Computed values

| compound | space group | case | method | remark | density of states within about 0.2 eV of the Fermi level [states/eV per atom] |
|---|---|---|---|---|---|
| Mg2NiGa3 | Cmcm | (010) surface, 4.2 Å film | vdW-DF2 | doubtful | 0.547 |
| Al5 Pt1 Rh4 | P4/mmm | (110) surface plane, 4.2 Å thick film | DFT-PBEsol | - | 0.539 |
| In1 Pt3 | I4/mmm | (100) surface plane, 6.1 Å thick film | DFT-HSE06 | - | 0.509 |
| Co1 Ru1 Ta1 Zn1 | F-43m | (110) surface plane, 16.9 Å thick film | DFT-HSE06 | - | 0.284 |
| Ga1 Ni5 Se2 | I4/mmm | two-dimensional structure, 1-layer | MS0 | - | 0.460 |
| Ge1 O1 Zr3 | Cmcm | (100) surface plane, 3.5 Å thick film | DFT-r2SCAN | - | 0.523 |
| C5 Ti3 V2 | - | (010)-cut slab, thickness t ≈ 8 Å | MVS | - | 0.248 |
| Ga2 In1 Pd8 | Immm | (001) surface plane, 12.1 Å thick film | DFT-HSE06 | - | 0.230 |